First-principles data

Q: What does GGA-PBEsol give for Y4AlGaSi4 [C2/m]?
A: The density of states within about 0.4 eV of the Fermi energy is 0.486 states/eV per atom, the isotropic shear modulus μ (Hill approximation) is 59.71 GPa, the Hill-averaged Young's modulus is 147.2 GPa, the highest phonon frequency at q = 0 for the cell used in the calculation is 383.8 1/cm, the Y$_{2}$AlSi$_{2}$–Y$_{2}$GaSi$_{2}$ mixing energy (Immm endmembers as reference) is 1.255 meV/atom and the VRH Poisson's ratio is 0.233.

Q: What does GGA-PBEsol give for TiVGe [P4/nmm]?
A: The calculated electronic band gap is 0.00 eV.

Q: What does GGA-PBEsol give for SrMoF$_{6}$ [I4/m] (+1% axial strain in the [110] direction)?
A: The mean atomic volume is 20.7 Å³ per atom.

Task: estimate the MACE-MPA-0 (machine-learned potential) result for HfTa$_{3}$Pd$_{2}$Si$_{4}$ [Cm].
Answer: isotropic shear modulus μ (Hill approximation) 112.4 GPa, Hill-averaged Young's modulus 291.6 GPa, highest phonon frequency at q = 0 for the cell used in the calculation 474.7 1/cm, Hf$_{2}$PdSi$_{2}$–Ta$_{2}$PdSi$_{2}$ mixing energy (Immm endmembers as reference) 7.683 meV/atom, VRH Poisson's ratio 0.297 and longitudinal sound speed in the polycrystalline material 5.848 km/s

Q: What does HSE06 give for CaMgS$_{2}$ [P4/mmm]?
A: The calculated electronic band gap is 3.15 eV.

Q: What does MS1 give for V$_{2}$Ni [Fmmm]?
A: The density of states within about 0.2 eV of the Fermi energy is 0.955 states/eV per atom and the average band velocity magnitude at E$_{F}$ is 3.461 10⁵ m/s.

Q: What does DD-r2SCANH give for cadmium monoxide [I4/m] (+1.2% axial strain in the [100] direction)?
A: The calculated minimum direct energy gap is 2.152 eV.
As measured, CdO (Fm-3m) has a smallest direct gap of 2.22 eV (polycrystal, optical, degenerate n-type, annealed at 800 C, Burstein-shifted, photocurrent spectroscopy).

Q: What does GGA-PBEsol give for orthorhombic disilver selenide (remark: without LO-TO splitting)?
A: The ω$_{max}$(Γ) is 186 1/cm.

Task: estimate the G0W0+BSE result for alpha-quartz GeO2 [P3121] (+6.75% shear strain between [1-100] and [11-20]).
Answer: ground-state direct-exciton binding energy 0.715 eV, E$_{opt}$ (first bright exciton) 5.768 eV and index of refraction n at a wavelength of 589 nm accounting for electron-hole attraction 1.757
Experiment gives unstrained GeO2 (quartz, P3121) a refractive index of 1.735.

Task: estimate the r²SCAN result for TaIrSi [F$\bar{4}$3m] (-3% axial strain in the [111] direction) (remark: without LO-TO splitting).
Answer: ω$_{max}$(Γ) 316 1/cm

Q: What does GGA-PBEsol give for ScPt$_{2}$Zn [I4/mmm]?
A: The C$_{13}$ is 146.6 GPa, the C$_{33}$ is 250.5 GPa, the C$_{44}$ is 87.85 GPa, the VRH Poisson's ratio is 0.325, the longitudinal sound speed in the polycrystalline material is 4.487 km/s and the transverse acoustic velocity v$_{T}$ in polycrystalline form is 2.283 km/s.

Task: estimate the GGA-PBEsol result for Pt$_{3}$Au$_{6}$ZnHg$_{2}$ [Cmm2] ((100)-plane biaxial strain: +1%).
Answer: density of states within about 0.4 eV of the Fermi energy 0.324 states/eV per atom, E$_{strained}$ − E$_{unstrained}$ 1.162 meV/atom and average in-plane stress (tensile positive) 1.054 GPa

Task: estimate the HSEsol result for Ta$_{2}$AlW$_{6}$Ti$_{3}$ [Imm2].
Answer: mean atomic volume 16.0 Å³ per atom

Task: estimate the r²SCAN result for Sc$_{4}$As$_{3}$Te [Cmmm].
Answer: heat of formation -1.57 eV/atom

Q: What does mTASK give for ZnGaAsS [R3m] (+2.25% equibiaxial strain in (0001), other strain components zero)?
A: The calculated minimum direct energy gap is 2.146 eV.

Q: What does GGA-PBEsol give for K$_{2}$IClF$_{2}$ [I4mm]?
A: The calculated electronic band gap is 1.37 eV.